## bare Ru(0001) vs. methylated amorphous SiO2 standing in for SiOCH, σ(Si-CH3) = 2.8 nm⁻², σ(OH) = 1.4 nm⁻², initial uptake of bis(acetylacetonato)dicarbonylruthenium after the inhibitor aniline (100 Pa; a full layer wherever it stays), precursor partial pressure 10 Pa
transition-state theory on optB88-vdW//r2SCAN+rVV10 (no better than guessing on published processes) results
remark: r2SCAN+rVV10 missed its lab check on sticking probabilities; first steps on ideal surfaces, not a film's selectivity; one patch of a glass that a learned potential made; the limits are for a further step that takes 1 s or no time; the slab may have a lower form; this approach missed its lab check on selectivity; uptake on Ru(0001) may be too high; uptake on SiOCH is rough
lower bound on the uptake rate on Ru(0001) relative to that on SiOCH at 150 °C, as log10: 6.4
lower bound on the uptake rate on Ru(0001) relative to that on SiOCH at 350 °C, as log10: 5.3
upper bound for the uptake rate on Ru(0001) relative to that on SiOCH, as log10, at 150 °C: 9.2
upper bound for the uptake rate on Ru(0001) relative to that on SiOCH, as log10, at 350 °C: 7.4